Task: estimate the r2SCAN ΔSCF on r2SCAN+rVV10 geometries result for a surface Ta atom (bonded to 5 N and H, and to C of the adsorbate; 0.7 Å below the adsorbate-free surface's top heavy atom; one of 2 alike) beside intact adsorbed GaMe3 on bare cubic TaN(100), distorted (coverage 0.65 per nm²) (remark: its lab check passed, but had no case like this; the thin slab distorts; the surface is metastable, as it has a lower form; the slab is probably too thin, so it may be 0.4 eV off).
Answer: core-level Ta 4f7/2 binding-energy shift (relative to the substrate's own line) -0.06 eV, initial-state part of the Ta 4f7/2 shift (relative to the substrate's own line) -0.14 eV and final-state (screening) part of the Ta 4f7/2 shift (relative to the substrate's own line) 0.08 eV